Compound; Space group; Functional; Result
HgZn2Te3; P1; PET-OMat-S (machine-learned potential); "shear modulus (Hill average) 17.72 GPa; Young's modulus (Hill average) 45.90 GPa; Poisson's ratio (Hill average) 0.295; longitudinal speed of sound in a polycrystal 2.973 km/s; transverse speed of sound in a polycrystal 1.603 km/s; elastic Debye temperature 174.1 K"
CdClI; P21/m; r2SCAN+rVV10; "shear modulus (Hill average) 7.90 GPa; Young's modulus (Hill average) 20.61 GPa; Poisson's ratio (Hill average) 0.305"